1. IrB2 (I4/mmm): r2SCAN+rVV10 calculated E$_{gap}$ 0.0 eV
2. KAs$_4$O$_6$I (P6/mmm, no. 191): HSE06 hybrid DFT calculated E$_{gap}$ 3.6 eV
3. BaPtAl(110) surface (P2$_1$3, no. 198): r2SCAN meta-GGA surface energy 0.7 J m-2
4. LaPd$_3$S$_4$ (Pm-3n, no. 223): r2SCAN+rVV10 density 6.36 g/cm^3, energy above the convex hull of competing phases -37 meV atom⁻¹, cohesive energy (E$_{coh}$) 4.86 eV atom⁻¹, DOS at the Fermi level 0.44 per eV per atom
5. thallium(III) chloride (TlCl$_3$) (C2/m, no. 12): HSE06 hybrid DFT calculated E$_{gap}$ 3.3 eV
6. RbNaBa2F6 (P21/c): r2SCAN meta-GGA net spin moment 0.0 μB/atom
7. neodymium oxycarbonate (Nd$_2$O$_2$(CO$_3$)) (Cmcm, no. 63): r2SCAN meta-GGA density 5.82 g/cm^3, energy above the convex hull of competing phases -54 meV atom⁻¹; vs measured: Nd2O2(CO3) (P63/mmc): density 5890 kg/m³
8. TaAsSeS (R-3m): r2SCAN meta-GGA average volume per atom 23 A^3/atom